With optB86b-vdW, we obtain for SrZn2GaSi (space group I4mm) (uniaxial [100] strain of +0.8%) an electronic DOS in a window of about ±0.2 eV centered on the Fermi energy of 0.254 states/eV per atom.